DFT results

Σ3 (33-1)/(1 1 13)[1-10] asymmetric tilt boundary in a diamond-cubic Si bicrystal
functional: HSE06
remark: from thin grains and few k-points, so it can be tenths of an eV off
computed bandgap: 0.00 eV